CsAcSe2 [P63/mmc]
functional: LDA
energy of formation: -1.81 eV/atom

Nb2GaC [R3m]
functional: OFR2
energy of formation: -0.62 eV/atom

Ru2O3 [Immm]
functional: r2SCAN
energy of formation: -0.72 eV/atom

Al2NP [P-4m2]
functional: HSE06
remark: doubtful: it includes the strain energy of another functional's geometry
energy of formation: -0.80 eV/atom

NiAg8 [I4/mmm]
functional: MACE-MPA-0 (machine-learned potential)
energy of formation: 0.08 eV/atom

SrS2 [Immm]
functional: PBEsol
energy of formation: -1.40 eV/atom

ZnGa2O4 [Cmcm]
functional: r2SCAN
energy of formation: -1.85 eV/atom

Al2PSbO8 [Cmmm]
functional: PBEsol
energy of formation: -2.27 eV/atom

RuZnGaAl [F-43m]
functional: r2SCAN
energy of formation: -0.12 eV/atom

YSc3Al4Pb4 [Cm]
functional: LDA
remark: doubtful: it includes the strain energy of another functional's geometry
energy of formation: -0.29 eV/atom

In2GaAl3P6 [P31m]
functional: r2SCAN+D3(BJ)-ATM
energy of formation: -0.55 eV/atom

Na2TiCrS4 [P2/m]
functional: MACE-MPA-0 (machine-learned potential)
energy of formation: -1.14 eV/atom

Sc2Zr2Cu [I4/mmm]
functional: rev-vdW-DF2
energy of formation: -0.10 eV/atom

AlAu3 [Pm-3m]
functional: r2SCAN+D3(BJ)
energy of formation: -0.16 eV/atom

K3NaZn2Se4 [Cm]
functional: BLYP
remark: doubtful: it includes the strain energy of another functional's geometry
energy of formation: -1.07 eV/atom

In7As3Sb4 [R3m]
functional: PET-MAD-S 1.6+D3(BJ) (machine-learned potential)
energy of formation: -0.25 eV/atom

In2Al3P4As [R3m]
functional: r2SCAN
energy of formation: -0.55 eV/atom

MgHf2C [R-3m]
functional: HSE06
remark: doubtful: it includes the strain energy of another functional's geometry
energy of formation: -0.56 eV/atom

Ti2FeH2 [I4/mmm]
functional: PBEsol
energy of formation: -0.50 eV/atom

MgSnN2 [I-42d]
functional: HSE06
remark: doubtful
energy of formation: -0.34 eV/atom

SrAuZnSi2 [I-4m2]
functional: HSE06
energy of formation: -0.43 eV/atom

Sb3S2 [R-3m]
functional: LDA
energy of formation: -0.16 eV/atom

CaSnF6 [P312]
functional: HSE06
remark: doubtful: it includes the strain energy of another functional's geometry
energy of formation: -3.18 eV/atom

Au2InGaSe4 [I-42m]
functional: LDA
energy of formation: -0.24 eV/atom

Cd2OTe [I-42d]
functional: PBEsol
energy of formation: -0.63 eV/atom

PtAu3 [Pmm2]
functional: HSE06
energy of formation: 0.03 eV/atom

Ba2SrIn2 [P-3m1]
functional: vdW-DF3-opt2
energy of formation: -0.36 eV/atom

Heusler Co2MnSb
functional: PBEsol
energy of formation: -0.06 eV/atom

Au2AgIn [I4/mmm]
functional: r2SCAN
energy of formation: -0.15 eV/atom

Ta3S [Pm-3n]
functional: SevenNet-l3i5 (machine-learned potential)
energy of formation: -0.01 eV/atom

VW [Fd-3m]
functional: r2SCAN
energy of formation: -0.08 eV/atom

Lu2Pd2PBiO2 [P4mm]
functional: r2SCAN
energy of formation: -1.88 eV/atom